Simulation summary

1. Li2Ni3AlO6 (C2, #5): derived from displacements and Berry phases for the dielectric response (r2SCAN+U) mean frequency of the polar vibrations 314 cm⁻¹
2. Na2CoGeO4 (Pmn21, #31): derived from displacements and Berry phases for the dielectric response (r2SCAN+U) mean frequency of the polar vibrations 329 cm⁻¹
3. GdCuO3 (R-3c): derived from displacements and Berry phases for the dielectric response (r2SCAN+U) mean frequency of the polar vibrations 97 cm⁻¹
4. AlVO3 (R-3, #148): derived from displacements and Berry phases for the dielectric response (r2SCAN+U) mean frequency of the polar vibrations 323 cm⁻¹
5. MgNiP2O7 (C2, #5): derived from displacements and Berry phases for the dielectric response (r2SCAN+U) mean frequency of the polar vibrations 203 cm⁻¹
6. ZnNiSi2O6 (C2/c): derived from displacements and Berry phases for the dielectric response (r2SCAN+U) mean frequency of the polar vibrations 263 cm⁻¹
7. Gd2TiO5 (Pnma, #62): derived from displacements and Berry phases for the dielectric response (r2SCAN+U) mean frequency of the polar vibrations 255 cm⁻¹
8. NiMnSc2O6 (P21/c): derived from displacements and Berry phases for the dielectric response (r2SCAN+U) mean frequency of the polar vibrations 238 cm⁻¹